Computed values

With TASK, we obtain for interstitial H near the interface of pseudomorphic Ge on Si(001) (4.1 Å into the Si from interface 1, bonded to 2 Si at charge +1, bonded to 1 Si at charge -1) (remark: one site in one model; one charge is only metastable; its depth differs with its charge; the same calculation in HSE06 missed its lab check) a transition level above valence band of Ge (+1/0) of -0.16 eV and a transition level above valence band of Ge (+1/-1) of -0.25 eV.

With TASK, we obtain for an O vacancy with added H near the interface of GeO2 on Ge(001) (0.4 Å into the amorphous GeO2 from interface 1) (remark: one site in one model; the passivant doesn't stay bonded at the defect; the same calculation in HSE06 missed its lab check) a transition level above valence band of Ge (+1/-1) of 0.55 eV.

With HSE06, we obtain for an O vacancy with added F near the interface of Al2O3 on Ge(001) (0.4 Å into the amorphous Al2O3 from interface 1, the upper (001) face of Ge against Al2O3) (remark: one site in one model; one charge is only metastable; includes a wider rearrangement of the stack; its depth differs with its charge; this method missed its lab check) a transition level above valence band of Ge (-1/-2) of 1.02 eV and a transition level above valence band of Ge (-1/-3) of 0.89 eV.

With HISS, we obtain for a Ge dangling bond (backed by three Ge) with added OH near the interface of HfO2 on Ge(001) (0.6 Å into the Ge from interface 2, the lower (001) face of Ge against HfO2) (remark: one site in one model; a metastable level in HSE06; a lower structure may be missing; the passivant also bonds to other atoms; the passivant doesn't stay bonded at the defect; the defect moves or rebonds away from this site; the same calculation in HSE06 missed its lab check) a transition level above valence band of Ge (-1/-2) of 0.66 eV.

With r2SCAN, we obtain for a Ge vacancy defect near the (001) Ge/SiO2 interface (0.8 Å into the Ge from interface 1, at a site bonded to 2 Ge + 2 O) (remark: one site in one model; includes a wider rearrangement of the stack; the carrier is trapped on other atoms nearby; not converged with the cell's size; the same calculation in HSE06 missed its lab check) a transition level above valence band of Ge (0/-1) of 0.04 eV.